DFT results

## Cu2CaS2 in P-3m1, No. 164
r2SCAN results
m*_DOS (electrons): 0.23 m_0
300 K effective density of conduction-band states NC: 2.7e+18 cm^-3
CB1–CB2 separation: 0.86 eV
effective mass (holes): 0.83 m_0
valence band DOS mass: 1.5 m_0
effective DOS Nv (T = 300 K): 4.5e+19 cm^-3